[r2SCAN+rVV10] hydroxylated α-Al2O3(0001) with a bridging OH density of 15.3 nm⁻², band of the bend of OH bonded to two Al (the 3rd highest in wavenumber of 3 such; one mode per cell) at the reacting site after the step O-H* + SiMe3(NMe2) → O-SiMe3* + HNMe2, cell covering 1.4 square nanometres (remark: not checked against measurements; the product may have lower forms; less sure, as it couples to atoms that were held): integrated IR absorption intensity per cell, polarised along the surface normal = 25 km/mol